Computed values

Within HSE06, As_{i} in CdI2-type hafnium disulfide (remark: a lower state may be missing; this method missed its lab check) is found to have a transition level ε(+/-) measured from the VBM of 1.53 eV and a transition level ε(+/-) measured down from the CBM of 0.30 eV. Within HISS, K_{i} in low quartz (silica) (total magnetic moment 0 μB for q = +1 and 1 μB for q = 0) (remark: one charge is never the lowest (negative U); this method missed its lab check) is found to have a transition level ε(+/0) measured from the VBM of 8.38 eV and a transition level ε(+/0) measured down from the CBM of 0.60 eV. V_{O} in wurtzite zinc oxide (total magnetic moment 0 μB for q = +2 and 1 μB for q = +1) was studied in HISS (remark: one charge is never the lowest (negative U); this method missed its lab check), where its transition level ε(2+/+) measured from the VBM equals 2.55 eV and its transition level ε(2+/+) measured down from the CBM equals 0.91 eV. Within G₀W₀@r2SCAN + r2SCAN relaxation energies, Mg_{i} in orthorhombic silicon carbodiimide nitride (Aea2) (remark: a lower state may be missing; the carriers may be the host's own; the host's gap may be too narrow; not converged with the cell's size; not checked against measurements) is found to have a transition level ε(2+/+) measured from the VBM of 4.00 eV. Substitutional vanadium on the gallium site in wurtzite gallium nitride was studied in r2SCAN with HSE06 band edges (remark: less sure for a partly filled d or f shell; the host's gap may be too narrow; this method missed its lab check), where its transition level ε(2+/+) measured from the VBM equals 1.38 eV, its transition level ε(2+/+) measured down from the CBM equals 1.83 eV, its transition level ε(+/0) measured from the VBM equals 1.99 eV and its transition level ε(+/0) measured down from the CBM equals 1.22 eV. Within HSE06, C_Sn in free-standing monolayer 1T-SnS2 (remark: such values missed their lab check) is found to have a transition level ε(2+/0) measured from the VBM of 0.86 eV, a transition level ε(2+/0) measured down from the CBM of 1.66 eV and a vacuum-referenced (+2/0) charge transition level of -6.58 eV. an extra Rh atom in amorphous Si3N4 (mean over cells' lowest sites) was studied in r2SCAN (remark: not checked against measurements; a learned potential made the glass; the guest binds to a flaw of the glass in some cells; charge or spin leaves the guest in some cells; inside a band), where its transition level ε(3+/2+) measured from the VBM equals -0.23 eV. Within r2SCAN+rVV10 on r2SCAN geometries, an extra Cu atom in porous organosilicate glass (SiCOH) with two methyl groups to three Si (mean over cells' lowest sites) (remark: not checked against measurements; the glass is a bond-switching model) is found to have a transition level ε(+/-) measured from the VBM of 4.11 eV. Ta_{i} in monoclinic hafnium oxide was studied in G₀W₀@r2SCAN + r2SCAN relaxation energies (remark: a lower state may be missing; spin-orbit coupling matters here, and is left out; less sure for a partly filled d or f shell; the host's gap may be too narrow; not converged with the cell's size; not checked against measurements), where its transition level ε(2+/+) measured from the VBM equals 4.18 eV, its transition level ε(+/0) measured from the VBM equals 4.81 eV and its transition level ε(0/-) measured from the VBM equals 5.17 eV. Within DD-RSH-CAM, Pt_{Ge} in diamond-cubic germanium (remark: an unsure finite-size correction; spin-orbit coupling matters here, and is left out; less sure for a partly filled d or f shell; this method missed its lab check) is found to have a transition level ε(0/-) measured from the VBM of 0.48 eV and a transition level ε(0/-) measured down from the CBM of 0.23 eV. In experiments on Ge (Fd-3m), the defect level above the valence band is 0.04 eV (for Pt, acceptor, first of three levels) and the defect level below the conduction band is 0.2 eV (for Pt, acceptor). S_O defect in a free-standing SnO monolayer was studied in HSE06 (remark: the defect holds the carrier little better than the perfect sheet does; a charge is only barely stable; such values missed their lab check), where its transition level ε(+/0) measured from the VBM equals 0.11 eV, its transition level ε(+/0) measured down from the CBM equals 3.88 eV and its vacuum-referenced (+1/0) charge transition level equals -5.99 eV. a vacancy of Mo beside O on S's site in free-standing monolayer 2H-MoS2 was studied in rev-vdW-DF2 (remark: such values missed their lab check), where its transition level ε(-/2-) measured from the VBM equals 1.84 eV, its transition level ε(-/2-) measured down from the CBM equals -0.11 eV and its vacuum-referenced (-1/-2) charge transition level equals -4.32 eV. Interstitial Ag in alpha-Al2O3 (R-3c) was studied in G₀W₀@r2SCAN + r2SCAN relaxation energies (remark: a lower state may be missing; the guest may have taken a host atom's site; less sure for a partly filled d or f shell; the host's gap may be too narrow; not converged with the cell's size; not checked against measurements), where its transition level ε(2+/+) measured from the VBM equals 3.09 eV. Mo_{Al} in monoclinic YAl3N4 (Cm) (ordered compound, not a random alloy, Wyckoff site 2a, 4 × N at d_avg = 1.95 Å) was studied in r2SCAN with HSE06 band edges (remark: less sure for a partly filled d or f shell; the host's gap may be too narrow), where its transition level ε(2+/+) measured from the VBM equals 2.14 eV, its transition level ε(2+/+) measured down from the CBM equals 1.57 eV, its transition level ε(+/0) measured from the VBM equals 3.02 eV, its transition level ε(+/0) measured down from the CBM equals 0.69 eV, its transition level ε(0/-) measured from the VBM equals 3.49 eV and its transition level ε(0/-) measured down from the CBM equals 0.22 eV. N occupying the oxygen site in amorphous 2:3:1 In-Ga-Zn oxide (nearest neighbors of the original O atom: Ga (1.91 Å), Zn (1.95 Å), Zn (1.98 Å), In (2.20 Å)) was studied in HSE06 (remark: a learned potential made the glass; not checked against measurements, and a related check on crystals missed; one site in one model; includes a lasting rearrangement of the glass), where its transition level ε(+/-) measured from the VBM equals 1.64 eV. Within PBEsol on r2SCAN geometries, amorphous SiBCN with 8% H and one added La atom (lowest-energy site per supercell, averaged over supercells) (remark: not checked against measurements; the glass is a bond-switching model; the guest binds to a flaw of the glass in some cells; this method may prefer other sites; a charge between them is left out, as it didn't stay on the guest) is found to have a transition level ε(3+/+) measured from the VBM of 0.43 eV. Within DD-r2SCAN, the N_{Si}-Al_{Si} associate in diamond cubic silicon (most stable geometry for each charge state) is found to have a transition level ε(0/-) measured from the VBM of 0.93 eV, a shift per unit pressure of the (0/-1) defect level measured from the valence band edge, E_T − E_V of 51 meV/GPa and a pressure coefficient of the depth of the (0/-1) charge transition level below the conduction band edge of -68 meV/GPa. Within HISS, the H_{i}-B_{Si} associate in beta-silicon nitride (total magnetic moment 0 μB for q = 0 and 1 μB for q = -1, metastable configuration at q = 0) (remark: one charge is never the lowest (negative U); this method missed its lab check) is found to have a transition level ε(0/-) measured from the VBM of 5.34 eV and a transition level ε(0/-) measured down from the CBM of 1.28 eV. Within DD-RSH-CAM, Ge_{Ba} in rhombohedral barium titanate is found to have a transition level ε(2+/0) measured from the VBM of 2.53 eV and a transition level ε(2+/0) measured down from the CBM of 2.77 eV. Within r2SCAN, the V_{O}-Al_{Zn} associate in monoclinic IGZO (P2/m) (cation-ordered structure, O site coordinated by 3 In + 1 Zn (mean distance 2.12 Å), total magnetic moment 0 μB for q = +3 and 1 μB for q = +2) (remark: one charge is never the lowest (negative U); the pair isn't bound at some charges; this method missed its lab check) is found to have a transition level ε(3+/2+) measured from the VBM of 1.46 eV and a transition level ε(3+/2+) measured down from the CBM of 0.34 eV. N_{C} in cubic diamond (carbon) (most stable geometry for each charge state) was studied in DD-r2SCAN, where its transition level ε(0/-) measured from the VBM equals 4.83 eV, its shift per unit pressure of the (0/-1) defect level measured from the valence band edge, E_T − E_V equals 5 meV/GPa and its pressure coefficient of the depth of the (0/-1) charge transition level below the conduction band edge equals 0 meV/GPa. Mo_i in a-C:H with 36 at.% H (lowest-energy site per supercell, averaged over supercells) was studied in PBEsol on r2SCAN geometries (remark: not checked against measurements; the glass is a bond-switching model; charge or spin leaves the guest in some cells; this method may prefer other sites; inside a band), where its transition level ε(2+/+) measured from the VBM equals -1.15 eV. Within r2SCAN+rVV10 with HSE06 band edges, Sn on Se's site in wurtzite CdSe (P63mc) (remark: spin-orbit coupling matters here, and is left out) is found to have a transition level ε(2+/+) measured from the VBM of 0.60 eV, a transition level ε(2+/+) measured down from the CBM of 0.98 eV, a transition level ε(+/0) measured from the VBM of 0.94 eV, a transition level ε(+/0) measured down from the CBM of 0.64 eV, a transition level ε(0/-) measured from the VBM of 1.44 eV and a transition level ε(0/-) measured down from the CBM of 0.15 eV. Within G₀W₀@r2SCAN + r2SCAN relaxation energies, interstitial Mo in tetragonal PbTiO3 (P4mm) (remark: a lower state may be missing; less sure for a partly filled d or f shell; an unsure finite-size correction; the host's gap is unsure; not converged with the cell's size; not checked against measurements) is found to have a transition level ε(6+/5+) measured from the VBM of 0.90 eV.